Computed values

formula	symmetry	method	heat of formation [eV/atom]
TiLa2MgO6	#148	SCAN	-3.7